Simulation summary

* TiPd$_{5}$Te (#123): r²SCAN magnetic moment 0.00 μB per atom
* RbNa$_{2}$Tl$_{2}$In$_{2}$I$_{7}$ (#139): r²SCAN magnetic moment 0.00 μB per atom
* Li$_{4}$SrO (#129): r²SCAN magnetic moment 0.00 μB per atom
* CsY$_{4}$SnS$_{4}$ (#166): r²SCAN magnetic moment 0.00 μB per atom